According to r2SCAN on HSE06 geometries, a substitutional N impurity at the O site adjacent to a substitutional Ti impurity at the Mg site in rock-salt MgO (charge 0, spin 1/2, about C4v symmetry, nucleus: N with 1 Ti at 1.89 Å and 5 Mg at 2.12 to 2.16 Å, part of the defect, 1.89 Å from the atom with the most spin) (remark: in a test radical the isotropic part was over 25% off the all-electron value) has an a_iso(¹⁴N) of -4.66 MHz and a dipolar hyperfine coupling T of ¹⁴N (A∥ = A_iso + 2T) of 0.59 MHz.